Computed values

aqueous-phase [CeF2(OH)(H2O)5]+ (triangular dodecahedral, 2S+1 = 1) was studied in B3LYP-D4/C-PCM with no outer waters, where its internuclear distance of the Ce–F bond equals 2.126 Å, its length of the Ce–O(H) bond equals 2.122 Å, its shortest Ce–O(aqua) bond length equals 2.546 Å and its longest Ce–O(aqua) distance equals 2.617 Å.